With PET-MAD-S 1.6 (machine-learned potential), we obtain for hexagonal LiInC<sub>12</sub> (No. 191) a formation energy of 0.0 eV per atom.

Calculations on YCoCu (Imma) with MACE-MPA-0 (machine-learned potential) yield a formation energy of -0.1 eV per atom.

With r2SCAN, we obtain for orthorhombic BiMn<sub>2</sub>NiO<sub>6</sub> (No. 63) a net magnetic moment of 0.5 μB per atom.

With MACE-MPA-0 (machine-learned potential), we obtain for trigonal ScAl<sub>3</sub>O<sub>6</sub> (No. 164) a bulk modulus of 196 GPa.

Calculations on orthorhombic WMoCoB<sub>2</sub> (No. 65) with SevenNet-l3i5 (machine-learned potential) (remark: without LO-TO splitting) yield a highest zone-center phonon frequency of 709 cm⁻¹.

With PBEsol, we obtain for KLaTiO4 (I4mm) (remark: doubtful) a mean electron effective mass of 0.70 electron masses.

Calculations on tetragonal CuIn<sub>4</sub> (No. 139) (under uniaxial strain of -3% in the [100] direction) with PBE yield a density of states within about 0.2 eV of the Fermi level of 0.424 states/eV per atom, an energy relative to the unstrained cell of 1.518 meV/atom and a uniaxial stress, positive in tension of -0.408 GPa.

With r²SCAN+D3(BJ), we obtain for hexagonal ZnLa<sub>2</sub>P<sub>2</sub>Te (No. 187) a calculated smallest direct gap of 1.900 eV.